Computed values

As measured, SiC (F-43m) has a formation enthalpy of -65.3 kJ/mol, or -0.338 eV/atom (cubic, beta, 298.15 K). At the PET-MAD-S 1.6+D3(BJ) (machine-learned potential) level, 3C-silicon carbide (F-43m) shows a ΔH$_f$ of -0.37 eV per atom.